a Ga dangling bond (backed by three As) near the interface of Al2O3 on In0.5Ga0.5As(110), 1.1 Å into the In0.5Ga0.5As from interface 1, the upper (110) face of In0.5Ga0.5As against Al2O3 by r2SCAN (remark: one site in one model; one charge is only metastable; a charge may be bound only by the small cell; the same calculation in HSE06 failed its lab check on Si and SiC) => transition level above valence band of In0.5Ga0.5As (+1/-1) 0.68 eV, transition level above valence band of In0.5Ga0.5As (0/-1) 0.64 eV
amorphous SiOCN with 11% H (modelled as Si40O40N18C10H14), one Xe atom, at one cell's lowest site, centred 2.95 Å from the nearest atom of the undisturbed glass, closest contact Xe to H 2.97 Å by r2SCAN+rVV10 (remark: not checked against measurements; the glass is a bond-switching model) => solution energy (from the free gas, negative if bound) -0.40 eV, zero-point correction to the solution energy 0.01 eV
rhombohedral lanthanum aluminate (space group R3̄c), V_{O}–V_{O}, ground-state configuration in each charge state by DD-r2SCAN (remark: rough, as the host's stress is far from linear; a doubtful electronic state; not checked against measurements) => relaxation volume (charge +2, Fermi level at the valence band top) -0.2 Å³, relaxation volume (charge +2, Fermi level at the conduction band bottom) -2.9 Å³, slope of the formation energy with tensile biaxial strain in the (001) plane (charge +2, Fermi level at the valence band top) 34 meV/%, slope of the formation energy with tensile strain under uniaxial stress along [100] (charge +2, Fermi level at the valence band top, minimum over orientations) -16 meV/%, slope of the formation energy with tensile strain under uniaxial stress along [100] (charge +2, Fermi level at the valence band top, maximum over orientations) 41 meV/%
polar orthorhombic (Pca21) ZrO2 with Gd on 12.5% of the cation sites, Si on 6.25% of the cation sites and compensating vacancies on 3.12% of the O sites, stress-free, one quasi-random Zr26Gd4Si2O62 cell, single domain, axis 1 the long one and 3 along the polarization as counted from fluorite by LDA (remark: not checked against measurements; the polar phase is strongly distorted; functionals disagree widely) => piezoelectric constant e33 -0.68 C/m²
reaction Ta((CH3)3CN)(CH3NCH2)(N(CH3)2)2* → Ta((CH3)3CN)(N(CH3)2)2* + CH3NCH2* on Al-terminated Al3Ta(110) by rev-vdW-DF2 (remark: this method puts whole depositions too far uphill) => reaction energy (each species adsorbed separately) 0.25 eV
[Mo(NH₃)(OH)(H₂O)₄]²⁺(aq), quartet state, octahedral geometry by B3LYP-D4/C-PCM with no outer waters => highest harmonic wavenumber 3808 cm-1
reaction Ir(EtCp)(cod)(g) + SiCl4(g) + 9/2 H2(g) → IrSi(s) + cyclo[C(CHCH3)CHCHCHCH](g) + 2 C2H4(g) + C2H2(g) + 2 CH4(g) + 4 HCl(g), cod: 1,5-cyclooctadiene by RPBE//rev-vdW-DF2 (remark: this method missed its lab check, putting depositions too far uphill) => electronic reaction energy 2.16 eV, reaction free energy with each gas at 1 bar (200 °C) -1.22 eV, reaction free energy with each gas at 1 bar (300 °C) -1.93 eV, reaction free energy with each gas at 1 bar (400 °C) -2.63 eV
gallium nitride (GaN), F_{N}–V_{Ga}, overall spin moment 2 μB when the defect charge is +1, 1 μB when it is 0 by HISS (remark: the spin is unsure; such values missed their lab check) => emission width at 0 K (electron capture at charge +1) 0.45 eV, emission width at 0 K (hole capture at charge 0) 0.42 eV
alpha-quartz silica (space group P3₂21), V_{O}–V_{O}, charge -1, spin 1/2, about C2 symmetry, nucleus: O with 2 Si at 1.60 to 1.68 Å, 3.83 Å from the atom with the most spin, mean of 2 alike by r2SCAN on HSE06 geometries (remark: in a test radical the isotropic part was over 25% off the all-electron value) => isotropic ¹⁷O hyperfine coupling a -52.2 MHz, axial ¹⁷O hyperfine coupling b (A∥ = a + 2b) -7.38 MHz
transition state of the gas-phase silylation Ru(CH3)Cp(CO)2 + Si2H6 → Ru(SiH3)Cp(CO)2 + SiH3CH3, on the singlet potential energy surface by ωB97X-D3(BJ) => magnitude of the imaginary frequency 126 cm-1, Ru-Si distance (additional bond between the two reactants) 2.47 Å, Ru-Si Mayer bond order (additional bond between the two reactants) 0.55, total Hirshfeld charge on the first reactant's atoms 0.14 e
aqueous complexation reaction [Al(H₂O)₆]³⁺ + C₂H₃O₃⁻ = [Al(C₂H₃O₃)(H₂O)₄]²⁺ + 2 H₂O, ligand, in any protonation state: glycolate by ωB97M-V/SMD//B3LYP-D4 with 12 explicit outer waters plus a DLPNO-CCSD(T) correction found without them (remark: the same calculation in ωB97M-V/SMD missed its lab check; the method's mean absolute error on like measurements is 2.3 log units) => log10 of the binding constant at 25 °C 6.6
wet-etch step in which NH₃ in water breaks the Si-O bond of the SiO₂ cluster model SiF₃-OSiH₃, 1 M etchant, 3 more waters treated explicitly, associative channel by r2SCAN-D4/SMD//B3LYP-D4 (remark: this method missed its lab check) => Gibbs energy barrier at 25 °C (largest rise from the reactants or any minimum reached first, even off the path) 79.9 kJ/mol, log10 of the Eyring rate per bond in s⁻¹ (25 °C, 1 mol/L of etchant) -1.2
loss of OH from Lu(OH)₃ to give Lu(OH)₂ in the gas phase by ωB97M-V//ωB97X-D3(BJ) (remark: not checked against measurements) => bond dissociation energy at 0 K 5.19 eV
OH-terminated amorphous HfO₂ (6.7 OH nm⁻²), surface Hf atom (bonded to 6 O, and to N of the adsorbate; 3.0 Å below the adsorbate-free surface's top heavy atom) beside the adsorbed product of the step O-H* + Hf(NMe2)4 → O-Hf(NMe2)3* + HNMe2, adsorbate coverage of 0.84 per nm² by PBEsol ΔSCF on r2SCAN+rVV10 geometries (remark: its lab check passed, but had no case like this; one small patch, and a learned potential made the glass; the product may have lower forms; less sure for a transition metal in a compound) => core-level Hf 4f7/2 binding-energy shift (relative to the substrate's own line) 0.47 eV
rhodium aluminide (RhAl) (space group Pm3̄m), freestanding 0.63 nm (110) film, 3-atomic-layer slab, ordered Cl adsorption on the top side at a coverage of 8 × 10¹⁴ atoms/cm² by PBEsol on rescaled r2SCAN geometries (remark: not checked against measurements; the adsorbed atoms are so close that they probably repel and overlap) => adsorption energy per Cl atom (against ½ Cl2, negative if bound, without zero-point energy) -1.79 eV
zinc telluride (ZnTe), point defect Ni_{Zn} by HSE06 (remark: this method missed its lab check on levels) => emission width at 300 K (electron capture at charge 0) 0.23 eV
aqueous-phase reaction between CH₃C(O)OOH and Si(OH)(GeH₃)₂(SiH₃) forming CH₃COOH and Si(OH)(GeH₃)₂(OSiH₃), 1 molar in pure water, molecules treated as undissociated, explicit solvent omitted by DLPNO-CCSD(T)/CBS//B3LYP-D4 plus ωB97M-V/SMD solvation (remark: checked against only a few measurements) => Gibbs energy of reaction at 25 °C -527.4 kJ/mol
gas-phase reaction SnMe3Ph → SnMe3 + Ph by ωB97M(2)//PBE0-D3(BJ) (remark: not checked against measurements) => bond dissociation enthalpy at 298 K 341.8 kJ/mol
180° domain wall on the (100) plane in tetragonal PbTiO₃, +2% biaxial strain, ⊥ Ps by PBEsol (remark: not checked against measurements; a lower form on the path isn't counted) => wall energy 116.5 mJ/m²
CHCOH_ads on nickel (111) by detailed balance with unit sticking on r2SCAN+rVV10//rev-vdW-DF2 (remark: the same calculation in rev-vdW-DF2 missed its lab check on binding energies) => log10 of the desorption rate constant in s⁻¹ (200 °C) -18.2, log10 of the desorption rate constant in s⁻¹ (300 °C) -11.9, log10 of the desorption rate constant in s⁻¹ (400 °C) -7.5
interstitial C defect in the near-interface region of a SiO₂/4H-SiC(112̄0) stack, 0.9 Å into the 4H-SiC from interface 1, bonded to 1 C + 2 Si at charge +2, bonded to 1 C + 3 Si at charge -2 by HSE06 (remark: one site in one model) => net spin moment (charge state -2) 0.00 μB, length of the C atom's shortest bond, to C (charge state -2) 1.48 Å, intrinsic atomic orbital (IAO) charge of the C atom (charge state -2) -0.95 e
O-enriched TaN(001)/a-HfO₂/TaN(001) stack (+4.8 O/nm²) by HSE06 (remark: one small model of the interface) => number of Bader electrons gained by the electrode per interface area -5.83 per nm²
YAlGe (space group Cmcm), r²SCAN geometry, a < c < b setting by r2SCAN => ballistic conductance per area (across the (111) plane) 0.400 ×10¹⁵ S/m²
bare W(110) versus amorphous Si3N4 with 4.3 NH2 and 4.3 NH per nm², initial uptake of TaCl5 after the inhibitor aniline (100 Pa; a layer with a one-molecule gap in each cell wherever it stays), precursor at 10 Pa by transition-state theory on r2SCAN+rVV10 (no better than guessing on published processes) (remark: this method missed its lab check on sticking probabilities; first steps on ideal surfaces, not a film's selectivity; one patch of a glass that a learned potential made; the slab has a lower form; this approach missed its lab check on selectivity; uptake on W(110) may be too high) => log10 of the uptake rate on W(110) over that on Si3N4 (250 °C) 0.0, log10 of the uptake rate on W(110) over that on Si3N4 (400 °C) 0.0, log10 of the uptake rate on W(110) over that on Si3N4 (550 °C) 0.1
reaction Ir(EtCp)(cod)* → Ir(cyclo[CCH2CH2CHCHCH2CH2CH])(EtCp)* + H* on Ir(111) precovered with 5.0 O per nm², 1.61 nm² cell, cod: 1,5-cyclooctadiene by rev-vdW-DF2 (remark: the barrier may be too high, as the path starts above the reactants' lowest state) => C-H distance in the transition state (breaking bond) 1.81 Å, magnitude of the transition state's imaginary frequency (rigid slab) 614 cm-1, net Bader charge on the adsorbate in the transition state 0.37 e, zero-point correction to the forward barrier -0.23 eV
aqueous cleavage of the Ge-O bond of GeH2(GeH3)-OH (a cluster model of germanium) by F⁻, 1 M etchant, 3 more waters treated explicitly, associative channel by LC-ωPBE-D3(BJ)/SMD//B3LYP-D4 (remark: this method missed its lab check; the change with temperature is unreliable; rough, as its top isn't a saddle) => log10 of the Eyring rate per bond in s⁻¹ (80 °C, 1 mol/L of etchant) -0.7
the reaction Cu(CH3CH(CH2)NC(CH3)NCH(CH3)CH3)* → Cu* + CH3CH(CH2)NC(CH3)NCH(CH3)CH3* on Al-terminated θ-CuAl2(001) by RPBE//rev-vdW-DF2 (remark: this method puts whole depositions too far uphill; the surface itself rearranges) => reaction energy (each species adsorbed separately) 0.01 eV
gas-phase reaction Hf(CH3O)3Cp + Si(OH)(NH2)3 → Hf(OSi(NH2)3)(CH3O)2Cp + CH3OH, second reactant: a molecular model of a silanol on nitride; surface modeled: silicon nitride by ωB97M-V//ωB97X-D3(BJ) (remark: not checked against measurements) => reaction enthalpy at 298 K -22.5 kJ/mol, Gibbs energy of reaction at 100 °C and 1 bar -8.2 kJ/mol, Gibbs energy of reaction at 200 °C and 1 bar -4.1 kJ/mol, Gibbs energy of reaction at 300 °C and 1 bar 0.1 kJ/mol, Gibbs energy of reaction at 400 °C and 1 bar 4.4 kJ/mol
carbon (C) (space group Fd3̄m), point defect Al_{C}, ground-state configuration in each charge state by DD-r2SCAN => transition level above valence band (+1/0) 0.16 eV, pressure coefficient of the transition level's height above the valence band (+1/0) 0 meV/GPa, pressure coefficient of the transition level's depth below the conduction band (+1/0) 5 meV/GPa
4H-silicon carbide (space group P6₃mc), point defect Pb_{C}, site 2b, first coordination shell 4 × Si, average site–Si distance 1.88 Å by DD-RSH-CAM (remark: spin-orbit coupling matters here, and is left out) => transition level above valence band (+3/+2) 0.42 eV, transition level below conduction band (+3/+2) 2.92 eV, transition level above valence band (+2/+1) 0.78 eV, transition level below conduction band (+2/+1) 2.55 eV, transition level above valence band (+1/0) 1.25 eV, transition level below conduction band (+1/0) 2.09 eV
second TS in the Si-O bond-breaking reaction of the SiO₂ model cluster Si(OH)F₂-OSiH₃ with HF₂⁻(aq), 4 further explicit waters, etchant at 1 mol/L, associative path; at this point: Si-F forms and H transfer by B3LYP-D4/C-PCM => Si-O distance (bond to the leaving group) 1.684 Å, magnitude of the imaginary frequency 157 cm-1, Si-F distance (forming bond) 2.316 Å, angle between the forming bond and the bond to the leaving group 176 degrees
F-loss channel forming SiHF₂⁻ in DEA to gaseous SiHF₃ by PBE0-D3(BJ)//ωB97X-D3(BJ) (remark: not checked against measurements) => thermochemical threshold energy at 0 K 5.11 eV